Compound & Theory & Remark & Result & experiment \\
\hline
I4/mcm Ba3TiS5(001) on Fm-3m PbSe(100) & r2SCAN+rVV10 with HSE06 band edges & - & valence offset (film less substrate) -0.97 eV & - \\
monoclinic lutetium niobate (010) with a monoclinic boron carbide (010) overlayer & r2SCAN+rVV10 with HSE06 band edges & - & valence offset (film less substrate) 2.85 eV; conduction offset (film less substrate) 1.43 eV & - \\
tetragonal cadmium germanium arsenide (101) with a tetragonal cadmium tin phosphide (101) overlayer, lattice match 2 & DFT-HSE06 & not checked against measurements & valence offset (film less substrate) -0.44 eV; conduction offset (film less substrate) 0.31 eV & - \\
P63/mmc MoTe2(0001) on Pn-3m Cu2O(111) & r2SCAN+rVV10 with HSE06 band edges & - & valence offset (film less substrate) 0.04 eV; conduction offset (film less substrate) -0.71 eV & - \\
tetragonal AlInAs$_2$(001) [zincblende (100)] with a cubic aluminum phosphide (100) overlayer & r2SCAN+rVV10 with HSE06 band edges & - & valence offset (film less substrate) -0.43 eV; conduction offset (film less substrate) 0.43 eV & - \\
trigonal cadmium metaarsenate (10-12) with an orthorhombic ScAlN$_2$(010) [wurtzite (10-10)] overlayer & r2SCAN+rVV10 with HSE06 band edges & - & valence offset (film less substrate) 2.39 eV; conduction offset (film less substrate) 2.38 eV & - \\
cubic zinc selenide (100) with a cubic aluminum arsenide (100) overlayer, lattice match 2 & r2SCAN+rVV10 with HSE06 band edges & - & valence offset (film less substrate) 0.12 eV & the interface of ZnSe with AlAs: valence band offset = 0.4 eV (AlAs's edge is the higher) \\
cubic aluminum phosphide (110) with a cubic barium selenide (100) overlayer & r2SCAN+rVV10 with HSE06 band edges & - & valence offset (film less substrate) 0.12 eV; conduction offset (film less substrate) 0.52 eV & - \\
tetragonal xenon difluoride (110) with a cubic zinc sulfide (110) overlayer & r2SCAN+rVV10 with HSE06 band edges & - & valence offset (film less substrate) 1.92 eV; conduction offset (film less substrate) 1.45 eV & - \\
cubic RbHgF$_3$(100) with a 4H silicon carbide (10-10) overlayer & r2SCAN+rVV10 with HSE06 band edges & - & valence offset (film less substrate) 0.20 eV; conduction offset (film less substrate) 1.12 eV & - \\
R-3m Al4C3(0001) on Amm2 BaTiO3(100) & r2SCAN+rVV10 with HSE06 band edges & - & valence offset (film less substrate) 2.47 eV; conduction offset (film less substrate) 1.09 eV & - \\
rhombohedral copper indium oxide (01-12) with a zircon-type hafnium silicate (100) overlayer & r2SCAN+rVV10 with HSE06 band edges & - & valence offset (film less substrate) -2.23 eV; conduction offset (film less substrate) 3.38 eV & - \\
Pnma Sb2Se3(100) on Cmc21 SrBi2Ta2O9(100) & r2SCAN+rVV10 with HSE06 band edges & - & valence offset (film less substrate) 2.00 eV; conduction offset (film less substrate) -0.40 eV & - \\
cubic NbRuSb(100) with a tetragonal bismuth oxychloride (001) overlayer & r2SCAN+rVV10 with HSE06 band edges & - & valence offset (film less substrate) -3.01 eV & - \\
tetragonal platinum(II) sulfide (100) with a trigonal tellurium(10-10) overlayer & r2SCAN+rVV10 with HSE06 band edges & - & valence offset (film less substrate) 0.36 eV; conduction offset (film less substrate) -0.80 eV & - \\
tetragonal silver gallium selenide (101) with a tetragonal copper indium diselenide (101) overlayer & r2SCAN+rVV10 with HSE06 band edges & not checked against measurements & valence offset (film less substrate) 0.34 eV; conduction offset (film less substrate) -0.31 eV & - \\